DFT results

1. H adatom on the Ir(111) surface with an initial CO areal density of 3.9 nm⁻², simulation cell of 1.03 nm² in the surface plane: rev-vdW-DF2 shortest bond from adsorbate H to surface Ir 1.60 Å